Formula  System  Theory  Mean bond length from Cr to the ligand's phosphoryl O [Å]  Mean bond length from Cr to water [Å]  Number of hydrogen bonds donated to the outer waters  Number of hydrogen bonds accepted from the outer waters
aqueous [Cr(C2H7O7P2)(H2O)5]²⁺  octahedral, quartet, ligand bound by 1 phosphoryl O, protonated at alcohol O and phosphoryl O ×3; ligand, in any protonation state: 1-hydroxyethane-1,1-diphosphonate  B3LYP-D4/C-PCM with 12 explicit outer waters  1.915  2.010  10  6